DFT results

monoclinic C6Cl2N2S4 [P2_1/c], 2 GPa; r²SCAN+D4; calculated minimum vertical band gap 0.875 eV
tetragonal MnNb5 [P4/mmm]; TASK; calculated energy gap 0.00 eV
Ag4Ga4SeSTe6 [Pm]; DFT (PBEsol); atomic volume 22.5 Å³/atom
rhombohedral SrBaSbBr [R3m]; PBEsol+D3(BJ); hole effective mass m_h* harmonically averaged over directions 0.454 m0
MgTi2O4 [Fd-3m]; DFT-LDA; calculated energy gap 0.00 eV
monoclinic C4H10Cl2N10Zn [C2/c], +3.6% biaxial strain in (001), no Poisson relaxation; r²SCAN+D3(BJ); energy relative to the unstrained structure 2.218 meV atom⁻¹; average in-plane stress (tensile positive) 0.812 GPa
orthorhombic Ni3CuRh6Ru6 [Fmm2]; DFT (r2SCAN); electronic DOS in a window of about ±0.4 eV centered on the Fermi energy 1.271 states/eV per atom
trigonal Ti3S2Se2Te2 [P3m1]; rev-vdW-DF2; atomic volume 22.4 Å³/atom